Simulation summary

Within ωB97M-V//ωB97X-D3(BJ), the gas-phase dissociative ionization e⁻ + Fe(CO)4(NMe3) → Fe(CO)3(NMe3)⁺ + CO + 2 e⁻ (remark: not checked against measurements; far from the other functionals; the double hybrid and the other functionals disagree; a ground state's spin is unsure) is found to have a thermochemical threshold energy at 0 K of 6.88 eV. the gas-phase dissociative ionization e⁻ + CrO2Et2 → CrO2Et⁺ + C2H5 + 2 e⁻ was studied in PBE0-D3(BJ)//ωB97X-D3(BJ) (remark: not checked against measurements), where its thermochemical threshold energy at 0 K equals 10.90 eV. the gas-phase dissociative electron attachment e⁻ + Pt(OH)(dmap) → Pt(OH) + dmap⁻ (dmap: 1-dimethylamino-2-propoxo) was studied in ωB97M-V//ωB97X-D3(BJ) (remark: not checked against measurements), where its thermochemical threshold energy at 0 K equals 2.26 eV. the gas-phase dissociative ionization e⁻ + GaCl2(hmds) → GaCl(hmds) + Cl⁺ + 2 e⁻ (hmds: bis(trimethylsilyl)amido) was studied in B2GP-PLYP-D3(BJ)//ωB97X-D3(BJ) (remark: not checked against measurements), where its thermochemical threshold energy at 0 K equals 17.19 eV. the gas-phase dissociative ionization e⁻ + Ti(GeH3)Cl3 → Ti(GeH3)Cl2 + Cl⁺ + 2 e⁻ was studied in CCSD(T)//ωB97X-D3(BJ) (remark: not checked against measurements; some of this molecule's thresholds have a large triples correction), where its thermochemical threshold energy at 0 K equals 17.29 eV. the gas-phase ion-pair formation e⁻ + TaCl3(NMe2) → TaCl3⁻ + NMe2⁺ (rearranged) + e⁻ was studied in PBE0-D3(BJ)//ωB97X-D3(BJ) (remark: not checked against measurements; a ground state's spin is unsure), where its thermochemical threshold energy at 0 K equals 8.26 eV. Within r2SCAN-D4//ωB97X-D3(BJ), the gas-phase dissociative electron attachment e⁻ + MoF5(NiPr2) → MoF4(NiPr2) + F⁻ (remark: not checked against measurements) is found to have a thermochemical threshold energy at 0 K of 0.47 eV. the gas-phase dissociative ionization e⁻ + InCl2(NMe3) → InCl2⁺ + NMe3 + 2 e⁻ was studied in CCSD(T)//ωB97X-D3(BJ) (remark: not checked against measurements), where its thermochemical threshold energy at 0 K equals 9.34 eV. Within ωB97M-V//ωB97X-D3(BJ), the gas-phase dissociative ionization e⁻ + Hf(OMe)4(NMe3) → Hf(OMe)4⁺ + NMe3 + 2 e⁻ (remark: not checked against measurements) is found to have a thermochemical threshold energy at 0 K of 9.93 eV. the gas-phase dissociative ionization e⁻ + SeMe(NHtBu) → SeMe + NHtBu⁺ (rearranged) + 2 e⁻ was studied in CCSD(T)//ωB97X-D3(BJ) (remark: not checked against measurements), where its thermochemical threshold energy at 0 K equals 7.37 eV. the gas-phase ion-pair formation e⁻ + SiMe3(iBu) → SiMe2(iBu)⁺ + CH3⁻ + e⁻ was studied in CCSD(T)//ωB97X-D3(BJ) (remark: not checked against measurements), where its thermochemical threshold energy at 0 K equals 9.86 eV. Within ωB97M-V//ωB97X-D3(BJ), heterolytic Nb–iPr cleavage of gas-phase Nb(iPr)F4 by electron impact, yielding NbF4⁻ and the 2-propyl cation with the electron scattered (remark: not checked against measurements) is found to have a thermochemical threshold energy at 0 K of 7.64 eV.